Crystal & Symmetry & Case & Method & Remark & Result \\
\hline
monoclinic H$_4$SeSr$_4$Te & P2/m & - & HSE06 hybrid DFT & doubtful & electron effective mass m* 0.41 m_0 \\
Cd$_2$HgMgTe$_4$ & - & (11-20)-oriented film, thickness of about 9 Å, with substitution of the outermost Te by S & r2SCAN meta-GGA & - & conduction band minimum below the vacuum level 4.34 eV \\
Ag$_3$Mg & - & (0001)-oriented film, thickness of about 7 Å, with substitution of the outermost Ag by Cd & DFT (PBEsol) & - & mean nearest-neighbor separation 2.861 angstrom; vertical distance between the top and bottom atoms 5.297 angstrom; nearest-neighbor distance between a substituted site and the rest of the film 2.897 angstrom \\
tetragonal PdRh$_2$Ti$_3$ (101) & P4/mmm & 11.2 Å thick film & DFT (PBEsol) & - & E$_{surf}$ 2.28 J/m2 \\
rhombohedral CSi$_7$Sn$_2$ & R3m & - & PET-OMAD-S (machine-learned potential) & - & volume 20.4 Å³ per atom \\
cubic CaGd$_2$O$_4$ & Fd-3m & - & PBE0 & - & theoretical width of the largest electronic gap close to E$_F$ 5.912 eV; theoretical E$_{LUMO}$ − E$_{HOMO}$ 5.912 eV; largest on-site spin moment 6.931 Bohr magnetons \\
La3CrAlS7 & P63 & neutral S vacancy (site 3 of 3), 24-atom cell & DFT (PBEsol) & doubtful: the moment doesn't fit the electron count, so bands are partly filled on this k-mesh & net spin magnetisation per cell 7.5 Bohr magnetons; largest on-site spin moment 3.169 Bohr magnetons \\
orthorhombic CuGaSe$_3$Zr (010) & Cmcm & 13.4 Å thick film & DFT (PBEsol) & - & conduction band minimum below the vacuum level 4.28 eV \\
rhombohedral InS$_2$Te (11-20) & R-3m & 3.8 Å thick film & r2SCAN meta-GGA & doubtful: the k-points may have missed a band edge, or a crossing of bands & density of states within about 0.2 eV of the Fermi energy 0.115 states/eV per atom \\
tetragonal AlMgPd$_2$ & P4/mmm & - & HSE06 hybrid DFT & doubtful: it includes the strain energy of another functional's geometry & enthalpy of mixing ΔH$_{mix}$ from the Pm-3m end members PdAl and PdMg -13.50 meV per atom \\
tetragonal Ni$_2$Si$_2$Zr & I4/mmm & Pb$_\text{Ni}$ defect, on 1 of 10 sublattice sites & vdW-DF-cx & - & density of states within about 0.4 eV of the Fermi energy 0.454 states/eV per atom \\
Cs2RuCl6 & Fm-3m & (110) surface, 3.6 Å film & HSE06 hybrid DFT & - & largest on-site spin moment 1.558 Bohr magnetons \\
trigonal Sb$_2$Se$_6$Sn$_3$ & P-31m & Cu$_\text{Sn}$ defect (site 2 of 2), on 1 of 9 sublattice sites & r2SCAN meta-GGA & - & energy of substitution 0.58 eV \\
tetragonal H$_4$PdRb$_2$ & I4/mmm & Ba$_\text{Rb}$ defect, on 1 of 8 sublattice sites & r2SCAN meta-GGA & doubtful & net spin magnetisation per cell 0.114 Bohr magnetons; largest on-site spin moment 0.006 Bohr magnetons \\
O$_7$PV$_3$ & - & (11-20)-oriented film, thickness: approx. 8 Å, indexing: ordered cell, substitution: Ti for outermost V & HISS & - & largest on-site spin moment 2.231 Bohr magnetons \\
Hf5Se4 & I4/m & S substituting for Se, 1 in 12 & r2SCAN+SOC & doubtful: it includes the strain energy of another functional's geometry & energy of substitution -0.42 eV \\
3R-copper aluminum oxide & - & W$_\text{Al}$ defect, on 1 of 13 sublattice sites & RS-DDH & - & theoretical width of the largest electronic gap close to E$_F$ 2.281 eV; theoretical E$_{LUMO}$ − E$_{HOMO}$ 2.281 eV; net spin magnetisation per cell 3 Bohr magnetons; largest on-site spin moment 1.634 Bohr magnetons \\
monoclinic Ge$_2$Ni$_3$Si$_2$Zr & Pm & Ni$_\text{Zr}^{×}$ defect, supercell size: 32 atoms, reference: pure elements & DFT (PBEsol) & - & defect formation energy 1.81 eV \\
hexagonal PdSbSr (11-20) & P6$_3$/mmc & 11.2 Å thick film & r2SCAN meta-GGA & - & E$_{surf}$ 0.94 J/m2 \\
orthorhombic plutonium tribromide & Cmcm & - & OFR2 & doubtful & theoretical band gap 0.00 eV \\
tetragonal Ag$_2$InY$_5$ & I4/mcm & Hg$_\text{In}$ defect, on 1 of 4 sublattice sites & HSE03 & - & density of states within about 0.4 eV of the Fermi energy 1.027 states/eV per atom \\
Ti2RuPt5 & Pbam & neutral Ru-on-Pt antisite (site 3 of 3), 32-atom cell & optB88-vdW & - & density of states within about 0.4 eV of the Fermi energy 0.559 states/eV per atom \\
orthorhombic In$_2$MgRh (001) & Cmcm & 16.8 Å thick film & DFT-LDA & - & workfunction 3.98 eV \\
rhombohedral Ni$_4$Pd$_3$ & R3m & Mn$_\text{Ni}$ defect (site 4 of 4), 6.25% Mn doping & DFT (PBEsol) & - & density of states within about 0.4 eV of the Fermi energy 1.432 states/eV per atom; spin polarization P close to the Fermi level -51.95 %; net spin magnetisation per cell 17.71 Bohr magnetons; largest on-site spin moment 3.470 Bohr magnetons \\
monoclinic F$_6$K$_3$La (010) & C2/m & 10.0 Å thick film & HSE06 hybrid DFT & - & mean nearest-neighbor separation 2.393 angstrom; height difference between the highest and lowest nuclei in the film 9.268 angstrom; shortest nearest-neighbor distance 2.240 angstrom \\
orthorhombic As$_2$K$_2$Pt (100) & Cmcm & 9.5 Å thick film & HISS & - & theoretical band gap 0.00 eV \\
Al$_3$CuRu$_2$ & - & (010)-oriented film, around 12 Å thick, {110} surface in the parent cubic setting, substitutional Co on the outermost Ru sites & HISS & - & magnetization M 0.28 μB per atom \\
Heusler ScCu2Ga & Fm-3m & (110) surface, 6.5 Å film & r2SCAN+SOC & - & workfunction 4.07 eV \\
rhombohedral bismuth ferrite & R3c & As$_\text{O}$ defect, on 1 of 18 sublattice sites & SCAN+rVV10 & doubtful: it includes the strain energy of another functional's geometry & energy of substitution 5.20 eV \\
cubic BaMg$_3$ (110) & Fm-3m & 16.5 Å thick film & N12-SX & - & workfunction 2.41 eV \\
tetragonal Al$_4$Co$_2$CuRu & P4/mmm & Vac$_\text{Ru}^{×}$ defect, supercell of 32 atoms & BEEF-vdW & - & density of states within about 0.4 eV of the Fermi energy 0.459 states/eV per atom \\
tetragonal AuNi$_2$Pt$_3$ & P4/mmm & - & DFT (PBEsol) & - & unit-cell parameter a 2.725 angstrom; length of lattice vector c 11.21 angstrom; volumetric mass density 17.94 g cm⁻³; mean nearest-neighbor separation 2.609 angstrom; shortest nearest-neighbor distance 2.582 angstrom \\